As₄CdGe₂Sn (I4̄) by HSE06 (remark: doubtful: the cell and its end members may not have kept one structure) => excess enthalpy over a mechanical mixture of I4̄2d CdGeAs₂ and I4̄2d SnGeAs₂ 42.80 meV/atom
chalcopyrite CdGeAs2 (I-42d) by HSE06 => theoretical Eg^dir 0.453 eV [experimental value: band gap = 0.53 eV (chalcopyrite, 298 K)]